Computed values

When Se5SnZn4 (Imm2) (biaxially strained by +0.5% in the (001) plane) is calculated with HSE06, the theoretical lowest direct bandgap is 1.731 eV. When rock-salt CdS (Fm-3m) (+1% uniaxial strain along [110]) is calculated with HSE06, the theoretical lowest direct bandgap is 2.651 eV. Experiment gives unstrained CdS (P63mc) a band gap of 2.42 eV (bulk). We ran HSE06 on chalcopyrite copper gallium disulfide (-2% axial strain in the [110] direction) and found that its theoretical lowest direct bandgap is 2.184 eV, its elastic strain energy is 2.438 meV/atom and its uniaxial stress σ (positive in tension) is -2.060 GPa. Experimentally, unstrained CuGaS2 (chalcopyrite, I-42d) has a band gap of 2.43 eV (300 K). When BIn3P4 (P-4m2) is calculated with HSE06, the theoretical lowest direct bandgap is 0.983 eV. When orthorhombic AgCNS (Pnnm) (-1% biaxial strain in the (001) plane) is calculated with r2SCAN, the theoretical lowest direct bandgap is 2.713 eV. When Y4Te3SeS3 (C2) is calculated with PBEsol, the theoretical lowest direct bandgap is 1.378 eV. When Ga2InP3 (I-4m2) (at p = 2 GPa) is calculated with PBEsol, the theoretical lowest direct bandgap is 1.276 eV. We ran CAM-B3LYP+SOC on Ge5SSe2Te2 (I4mm) and found that its theoretical lowest direct bandgap is 2.891 eV. We ran HSE06 on HfO8Sn3 (Pm) (in the HfTi3O8 lattice) and found that its theoretical lowest direct bandgap is 4.201 eV. We ran HSE06 on CdKRbSe4Zn2 (Cm) (in the KRbMgZn2Se4 lattice) and found that its theoretical lowest direct bandgap is 2.339 eV. When HLaS2 (P21/m) (-3% strain along the [100] axis, no transverse cell relaxation) is calculated with HISS, the theoretical lowest direct bandgap is 3.668 eV, the elastic strain energy is 5.995 meV/atom and the uniaxial stress σ (positive in tension) is -2.942 GPa. When HgZnCdSe3 (Cc) (-1% uniaxial strain along [010]) is calculated with HSE06, the theoretical lowest direct bandgap is 1.116 eV, the elastic strain energy is 0.479 meV/atom and the uniaxial stress σ (positive in tension) is -0.568 GPa.